According to DFT (r2SCAN), orthorhombic In2AlCu2Ni2 (Amm2, no. 38) has a mean distance from In to its 14 nearest neighbours of 2.837 Å.
At the DFT (r2SCAN) level, Fe10Co12AlIn (C2/m) shows a mean distance from In to its 14 nearest neighbours of 2.699 Å and a mean distance from Al to its 14 nearest neighbours of 2.646 Å.